Computed values

Calculations on AgBiW$_2$O$_8$ (silver bismuth tungstate) (space group C2/m, no. 12) with HSE06 yield a computed smallest direct band-gap energy E$_g$,dir of 3.91 eV.